Simulation summary

r²SCAN+rVV10 gives C28H32MnN10O8 in P-1 a manganese electric field gradient (V_zz) of 2.18 ×10²¹ V/m², a η_Q(Mn) of 0.20, an absolute value of eQV_zz/h at the manganese nucleus of 17.4 MHz and a highest-frequency Mn NQR line of 5.19 MHz.

DFT (r2SCAN) predicts that YNi2Zn9 in I41/amd has an yttrium electric field gradient (V_zz) of -0.75 ×10²¹ V/m², a η_Q(Y) of 0.00, a nickel electric field gradient (V_zz) of 1.95 ×10²¹ V/m², a η_Q(Ni) of 0.22, an absolute value of eQV_zz/h at the nickel nucleus of 7.63 MHz and a highest-frequency Ni NQR line of 3.84 MHz.

DFT (r2SCAN) predicts that Rh6IrGa in P4/mmm has a gallium electric field gradient (V_zz) of -0.41 ×10²¹ V/m², a η_Q(Ga) of 0.00, an absolute value of eQV_zz/h at the gallium nucleus of 1.68 MHz and a highest-frequency Ga NQR line of 0.839 MHz.

r²SCAN+rVV10 predicts that IrBr3Cl in Cc has a chlorine electric field gradient (V_zz) of 22.6 ×10²¹ V/m², a η_Q(Cl) of 0.47, an absolute value of eQV_zz/h at the chlorine nucleus of 44.7 MHz and a highest-frequency Cl NQR line of 23.2 MHz.

r²SCAN+rVV10 gives C12H10CoN6O6 in P21/c a cobalt electric field gradient (V_zz) of 12.4 ×10²¹ V/m², a η_Q(Co) of 0.64, an absolute value of eQV_zz/h at the cobalt nucleus of 126 MHz and a highest-frequency Co NQR line of 25.8 MHz.

DFT (r2SCAN) predicts that Rh2CuGe in P4/mmm has a germanium electric field gradient (V_zz) of 4.70 ×10²¹ V/m², a η_Q(Ge) of 0.00, an absolute value of eQV_zz/h at the germanium nucleus of 22.3 MHz and a highest-frequency Ge NQR line of 3.72 MHz.

DFT (r2SCAN) predicts that Cd2V2O7 in C2/m has a cadmium electric field gradient (V_zz) of 5.87 ×10²¹ V/m², a η_Q(Cd) of 0.45, a vanadium electric field gradient (V_zz) of 5.24 ×10²¹ V/m², a η_Q(V) of 0.35, an absolute value of eQV_zz/h at the vanadium nucleus of 6.59 MHz and a highest-frequency V NQR line of 1.39 MHz.

r²SCAN+rVV10 gives C13H14BClN4O4 in P-1 a boron electric field gradient (V_zz) of 3.01 ×10²¹ V/m², a η_Q(B) of 0.30, an absolute value of eQV_zz/h at the boron nucleus of 2.95 MHz, a highest-frequency B NQR line of 1.50 MHz, a chlorine electric field gradient (V_zz) of 34.4 ×10²¹ V/m² and a η_Q(Cl) of 0.13.

r²SCAN+rVV10 predicts that Na3LaY2Te6 in C2/m has a lanthanum electric field gradient (V_zz) of 1.36 ×10²¹ V/m², a η_Q(La) of 0.21, an absolute value of eQV_zz/h at the lanthanum nucleus of 6.77 MHz, a highest-frequency La NQR line of 1.44 MHz, an yttrium electric field gradient (V_zz) of -0.20 ×10²¹ V/m² and a η_Q(Y) of 0.36.

r²SCAN+U+rVV10 gives C2H9MnNO7P2 in Cc a nitrogen electric field gradient (V_zz) of -3.03 ×10²¹ V/m², a η_Q(N) of 0.85, an absolute value of eQV_zz/h at the nitrogen nucleus of 1.50 MHz, a highest-frequency N NQR line of 1.44 MHz, a manganese electric field gradient (V_zz) of -2.66 ×10²¹ V/m² and a η_Q(Mn) of 0.73.

DFT (r2SCAN) gives Ca3LaIr2 in C2/m a lanthanum electric field gradient (V_zz) of 6.35 ×10²¹ V/m², a η_Q(La) of 0.23, an absolute value of eQV_zz/h at the lanthanum nucleus of 31.6 MHz and a highest-frequency La NQR line of 6.74 MHz.

r²SCAN+U gives BaCu(SeO3)2 in Pmn21 a barium electric field gradient (V_zz) of 5.04 ×10²¹ V/m², a η_Q(Ba) of 0.78, an absolute value of eQV_zz/h at the barium nucleus of 28.8 MHz, a highest-frequency Ba NQR line of 15.8 MHz, a copper electric field gradient (V_zz) of -16.3 ×10²¹ V/m² and a η_Q(Cu) of 0.02.

r²SCAN+rVV10 gives Y7BiSe5 in Cmcm a bismuth electric field gradient (V_zz) of -29.5 ×10²¹ V/m², a η_Q(Bi) of 0.83, an absolute value of eQV_zz/h at the bismuth nucleus of 301 MHz and a highest-frequency Bi NQR line of 47.2 MHz.

DFT (r2SCAN) gives Nb2WB2 in P4/mbm a niobium electric field gradient (V_zz) of -3.83 ×10²¹ V/m², a η_Q(Nb) of 0.62, an absolute value of eQV_zz/h at the niobium nucleus of 29.6 MHz, a highest-frequency Nb NQR line of 4.78 MHz, a tungsten electric field gradient (V_zz) of 4.13 ×10²¹ V/m² and a η_Q(W) of 0.00.

DFT (r2SCAN) gives MnPd6Au2 in P-1 a manganese electric field gradient (V_zz) of 0.41 ×10²¹ V/m², a η_Q(Mn) of 0.68, an absolute value of eQV_zz/h at the manganese nucleus of 3.27 MHz and a highest-frequency Mn NQR line of 0.912 MHz.

r²SCAN+rVV10 predicts that Ba5As2O2 in Ima2 has an arsenic electric field gradient (V_zz) of -2.89 ×10²¹ V/m², a η_Q(As) of 0.62, an absolute value of eQV_zz/h at the arsenic nucleus of 21.7 MHz and a highest-frequency As NQR line of 11.5 MHz.

DFT (r2SCAN) gives Y3In4 in R-3 an yttrium electric field gradient (V_zz) of -2.55 ×10²¹ V/m² and a η_Q(Y) of 0.88.

DFT (r2SCAN) gives Fe5Rh2Pd2 in C2/m a rhodium electric field gradient (V_zz) of -1.86 ×10²¹ V/m², a η_Q(Rh) of 0.90, a palladium electric field gradient (V_zz) of -2.50 ×10²¹ V/m², a η_Q(Pd) of 0.23, an absolute value of eQV_zz/h at the palladium nucleus of 39.9 MHz and a highest-frequency Pd NQR line of 11.9 MHz.

DFT (r2SCAN) gives CuMnCr4Se8 in F-43m a copper electric field gradient (V_zz) of 0.00 ×10²¹ V/m², a manganese electric field gradient (V_zz) of 0.00 ×10²¹ V/m², a chromium electric field gradient (V_zz) of -0.61 ×10²¹ V/m², a η_Q(Cr) of 0.00, an absolute value of eQV_zz/h at the chromium nucleus of 2.23 MHz and a highest-frequency Cr NQR line of 1.12 MHz.

r²SCAN+rVV10 predicts that CaLa3Y2Te6 in C2/m has a calcium electric field gradient (V_zz) of 0.13 ×10²¹ V/m², a η_Q(Ca) of 0.70, an absolute value of eQV_zz/h at the calcium nucleus of 0.132 MHz, a highest-frequency Ca NQR line of 0.027 MHz, an yttrium electric field gradient (V_zz) of -0.32 ×10²¹ V/m² and a η_Q(Y) of 0.15.

r²SCAN+rVV10 predicts that Ag(NH3)2F·2NH3 in Pnna has a silver electric field gradient (V_zz) of -28.8 ×10²¹ V/m², a η_Q(Ag) of 0.13, a fluorine electric field gradient (V_zz) of 0.52 ×10²¹ V/m² and a η_Q(F) of 0.59.

DFT (r2SCAN) predicts that Mg2Au8Ge in Immm has a magnesium electric field gradient (V_zz) of -1.01 ×10²¹ V/m², a η_Q(Mg) of 0.07, an absolute value of eQV_zz/h at the magnesium nucleus of 4.87 MHz, a highest-frequency Mg NQR line of 1.46 MHz, a germanium electric field gradient (V_zz) of 10.9 ×10²¹ V/m² and a η_Q(Ge) of 0.12.

DFT (r2SCAN) predicts that CaFe3Ge2 in P63/mmc has a calcium electric field gradient (V_zz) of -0.63 ×10²¹ V/m², a η_Q(Ca) of 0.00, an absolute value of eQV_zz/h at the calcium nucleus of 0.626 MHz, a highest-frequency Ca NQR line of 0.134 MHz, a germanium electric field gradient (V_zz) of 2.45 ×10²¹ V/m² and a η_Q(Ge) of 0.00.

DFT (r2SCAN) predicts that Ta2Co3Si in P63/mmc has a tantalum electric field gradient (V_zz) of -3.73 ×10²¹ V/m², a η_Q(Ta) of 0.00, an absolute value of eQV_zz/h at the tantalum nucleus of 286 MHz, a highest-frequency Ta NQR line of 61.2 MHz, a cobalt electric field gradient (V_zz) of -1.29 ×10²¹ V/m² and a η_Q(Co) of 0.86.